[r²SCAN] Ir4BeAl3 (space group Im-3m): thermal conductivity of the electrons at 300 K = 390 W/(m K)